DFT-r2SCAN run on hexagonal ZnLuAg (P6̄2m, hexagonal) finished: bulk modulus = 87 GPa
MACE-MPA-0 (machine-learned potential) run on rhombohedral Al₃AuSc₂ (R3̄m, rhombohedral) finished: bulk modulus = 109 GPa
PET-OMAD-S (machine-learned potential) run on tetragonal PbSn₄Se₅ (I4/m, tetragonal) finished: bulk modulus = 50 GPa
PET-OMAD-S (machine-learned potential) run on monoclinic Mg₂Si₂AsP₃ (C2, monoclinic) finished: bulk modulus = 69 GPa
PET-OMat-S (machine-learned potential) run on Y3LuNi4Sb4 (P-43m) finished: bulk modulus = 93 GPa
MACE-MPA-0 (machine-learned potential) run on orthorhombic Sc₄BSe₃ (Cmmm, orthorhombic) finished: bulk modulus = 88 GPa
PET-OMat-S (machine-learned potential) run on cubic CuYCaSi (F4̄3m, cubic) finished: bulk modulus = 58 GPa
DFT-PBEsol run on tetragonal Pt₂YMg (P4/mmm, tetragonal) finished: bulk modulus = 126 GPa
MACE-MPA-0 (machine-learned potential) run on tetragonal Ga₂InZr (I4̄m2, tetragonal) finished: bulk modulus = 92 GPa
DFT-PBEsol run on rhombohedral Hg₆CdTe₇ (R3m, rhombohedral) finished: bulk modulus = 42 GPa
PET-MAD-S 1.6 (machine-learned potential) run on cubic NbAlMg₄O₈ (F4̄3m, cubic) finished: bulk modulus = 157 GPa
DFT-PBEsol run on trigonal Nb₃TiC₂Sn₂ (P3m1, trigonal) finished: bulk modulus = 156 GPa
DFT-HSE06 run on tetragonal Al₃Ir₄Mo (P4/mmm, tetragonal) finished: bulk modulus = 265 GPa
SevenNet-0 (machine-learned potential) run on CaLa2Ga3 (P4/mmm) finished: bulk modulus = 44 GPa
DFT-PBEsol run on Pt4NbV3 (I4/mmm) finished: bulk modulus = 266 GPa
DFT-PBEsol run on orthorhombic VWSiGe (Pmm2, orthorhombic) finished: bulk modulus = 195 GPa